Calculated properties

With r2SCAN+rVV10, we obtain for a freestanding (110)-oriented tetragonal Hf0.5Zr0.5O2 (P42/nmc) thin film with a thickness of 4 cation layers (indexed on a 3.6 × 3.6 × 5.2 Å cell, Hf and Zr in alternate planes, in-plane lattice relaxed, with areas as cut, bare, held to its symmetry) (remark: not checked against measurements; keeps its phase only while its symmetry is held) a ⟨M–O⟩ bond length of 2-coordinated surface O atoms of 2.03 Å, an average Bader charge of surface O_2c of -1.27 e, a ⟨M–O⟩ bond length of 3-coordinated surface O atoms of 2.11 Å and an average Bader charge of surface O_3c of -1.33 e. Calculations on an antipolar o-HfO2 (001) film (Pbca, freestanding, 6 cation layers thick) (indexed on a 10.0 × 5.2 × 5.0 Å cell, at -3% biaxial strain, bare) with r2SCAN+rVV10 (remark: not checked against measurements) yield a ⟨M–O⟩ bond length of 2-coordinated surface O atoms of 1.99 Å, an average Bader charge of surface O_2c of -1.27 e, a ⟨M–O⟩ bond length of 3-coordinated surface O atoms of 2.11 Å, an average Bader charge of surface O_3c of -1.31 e, a ⟨M–O⟩ bond length of 4-coordinated surface O atoms of 2.18 Å and an average Bader charge of surface O_4c of -1.34 e. With r2SCAN+rVV10, we obtain for an unsupported (101) nanosheet comprising 16 cationic layers of orthorhombic Pca21-ZrO2 (polar axis c, bare, faces named by its polarization as cut) (remark: not checked against measurements; the film left that phase as it relaxed, and what it became depends on the search) an avg. O bond length (O CN = 2, positive polar face) of 2.03 Å, a ⟨q_Bader⟩ of O_2c at the positive polar surface of -1.26 e, an avg. O bond length (O CN = 3, positive polar face) of 2.12 Å and a ⟨q_Bader⟩ of O_3c at the positive polar surface of -1.32 e.